Calculated properties

## zinc-blende gallium arsenide (F-43m), C–As defect pair (C_As–As_Ga), charge state 0, C_3v symmetry
RPBE at r²SCAN's lattice results
d(C–As) at the defect (64-atom host supercell, 1 k-point): 2.062 Å